Formula	Symmetry	Method	Bulk modulus [GPa]
trigonal ZrNbCGa	#164	PET-MAD-S 1.6 (machine-learned potential)	153